Calculated properties

Task: estimate the band alignment in G0W0 (on r2SCAN's bands) result for Be2 Se1 Te1 (110) (space group I$\bar{4}$2d).
Answer: ionisation energy by G0W0 6.77 eV and electron affinity by G0W0 3.19 eV

Q: What does DFT-LDA give for C4 Ga1 V8 (space group C2/m)?
A: The formation energy is -0.53 eV/atom.

Q: What does r2SCAN+rVV10 give for Na4 Rb6 Tl13 (space group Im$\bar{3}$)?
A: The volume is 34.0 Å³/atom.

Task: estimate the r²SCAN result for double perovskite Y$_{2}$CoMnO$_{6}$.
Answer: density 5.91 g/cm³, energy above competing phases -10 meV/atom and cohesive energy 6.16 eV/atom